Crystal  Space group  Method  Result  measured
bismuth antimonide  F-43m  DFT-PBE  density 6.025 g/cm³; mean nearest-neighbor separation 3.094 Å; a 7.144 Å; min. NN distance for Bi 3.094 Å  BiSb (R-3m): density 8.392 g/cm³ (284.15 K, specific gravity of Bi-Sb alloy)
BiNbAs2Cl2  P-6m2  PBE+D3(BJ)  density 6.709 g/cm³; mean nearest-neighbor separation 2.848 Å; a 3.160 Å; unit-cell parameter c 14.96 Å; avg. NN distance at the Nb site (6 neighbors) 2.537 Å  -
NiPdPtMn  Pmmm  DFT-PBEsol  density 13.03 g/cm³; mean nearest-neighbor separation 2.633 Å; a 3.657 Å; b 3.789 Å; unit-cell parameter c 3.817 Å; avg. NN distance at the Mn site (12 neighbors) 2.655 Å  -
Pb2LaNbO6  C2/m  DFT-PBE  density 7.770 g/cm³; mean nearest-neighbor separation 2.145 Å; a 10.14 Å; b 5.974 Å; unit-cell parameter c 6.277 Å; β angle of the conventional unit cell 123.4 degrees  -
AlGa2LuO6  R3  DFT-PBE  density 6.939 g/cm³; mean nearest-neighbor separation 1.954 Å; a 5.168 Å; unit-cell parameter c 13.58 Å; avg. NN distance at the Lu site (6 neighbors) 2.219 Å  -
Hg2BiBr  P3m1  DFT-PBE  density 8.284 g/cm³; mean nearest-neighbor separation 2.914 Å; a 4.512 Å; unit-cell parameter c 7.844 Å; avg. NN distance at the Bi site (6 neighbors) 3.062 Å  -
MoVN2  P3m1  DFT-PBE  density 7.715 g/cm³; mean nearest-neighbor separation 2.108 Å; a 2.811 Å; unit-cell parameter c 11.01 Å; avg. NN distance at the V site (6 neighbors) 2.090 Å  -
Al3BP4  Cm  DFT-PBE  density 2.428 g/cm³; mean nearest-neighbor separation 2.192 Å; a 13.85 Å; b 3.699 Å; unit-cell parameter c 6.481 Å; β angle of the conventional unit cell 117.3 degrees  -
MoCr3O12  I4mm  DFT (LDA)  density 3.638 g/cm³; mean nearest-neighbor separation 1.683 Å; a 6.975 Å; unit-cell parameter c 8.331 Å; avg. 1NN shell distance (Cr site) 1.834 Å  -
ordered AuTe0.125S0.375Se0.5  P3m1  r2SCAN+D3(BJ)  density 9.181 g/cm³; mean nearest-neighbor separation 2.460 Å; a 4.287 Å; unit-cell parameter c 24.04 Å; avg. NN distance at the Au site (4 neighbors) 2.572 Å  -
HfSiC2  P3m1  DFT-PBEsol  density 7.391 g/cm³; mean nearest-neighbor separation 1.972 Å; a 3.305 Å; unit-cell parameter c 10.95 Å; avg. NN distance at the Hf site (4 neighbors) 2.113 Å  -
ZnCaO2  P3m1  DFT-PBEsol  density 3.967 g/cm³; mean nearest-neighbor separation 2.036 Å; a 3.493 Å; unit-cell parameter c 16.33 Å; avg. NN distance at the Ca site (4 neighbors) 2.181 Å  -